Simulation summary

With LDA, we obtain for a (001) slab of Nb2W [I4/mmm] (19.4-Å-thick slab) an average DOS within approximately ±0.2 eV of the Fermi level of 1.072 states/eV per atom. With HSE, we obtain for the (10-10) surface of NiCuSn6 [R-3] (8.9 Å film) (remark: doubtful: the cells may differ in a second way, such as a distortion that only some of them made, so their differences needn't come from the stated change) an average DOS within approximately ±0.2 eV of the Fermi level of 0.355 states/eV per atom. Calculations on a (110) slab of Nb5In [P4/mmm] (9.6-Å-thick slab) with optB88-vdW yield an average DOS within approximately ±0.2 eV of the Fermi level of 1.137 states/eV per atom. With PBEsol+SOC, we obtain for a (100) slab of TiAgIn [C2/m] (14.3-Å-thick slab) an average DOS within approximately ±0.2 eV of the Fermi level of 0.850 states/eV per atom, a largest atomic spin magnetic moment of 0.714 μ_B and a maximum absolute site-resolved orbital moment m_orb of 0.008 μ_B. With r2SCAN+SOC, we obtain for a (311) slab of L12 TiIr3 (5.8-Å-thick slab) an average DOS within approximately ±0.2 eV of the Fermi level of 0.892 states/eV per atom. Calculations on a (10-10) slab of Mg2RuGa [P63/mmc] (14.9-Å-thick slab) with r²SCAN yield an average DOS within approximately ±0.2 eV of the Fermi level of 0.551 states/eV per atom. Calculations on Ti2Pt3Zn2 [R-3m] with optPBE-vdW yield an average DOS within approximately ±0.2 eV of the Fermi level of 0.582 states/eV per atom. With HSE, we obtain for the (100) surface of SrIn8 [I4/mmm] (19.6 Å film) (remark: doubtful: the cells may differ in a second way, such as a distortion that only some of them made, so their differences needn't come from the stated change) an average DOS within approximately ±0.2 eV of the Fermi level of 0.430 states/eV per atom. Calculations on a (001) slab of BaCuSi [P213] (13.1-Å-thick slab) with GGA-PBEsol yield an average DOS within approximately ±0.2 eV of the Fermi level of 0.620 states/eV per atom. Calculations on a (010) slab of Mo2SiGe3 [Cm] (6.5-Å-thick slab) with LDA yield an average DOS within approximately ±0.2 eV of the Fermi level of 0.733 states/eV per atom. Calculations on the (110) surface of Cr3Pd2 [I4/mmm] (7.8 Å film) with r²SCAN yield an average DOS within approximately ±0.2 eV of the Fermi level of 0.883 states/eV per atom. With MVS, we obtain for the (11-20) surface of Ti4AuC2Sb [P-6m2] (7.8 Å film) an average DOS within approximately ±0.2 eV of the Fermi level of 0.566 states/eV per atom.